Computed values

| Compound | Space group | Functional | Opposite-spin valence band edge below the VBM [eV] | CBM offset between the two spin channels [eV] |
|---|---|---|---|---|
| MnFeI4 | P-42c | r²SCAN+U+rVV10 | 0.40 | 0.68 |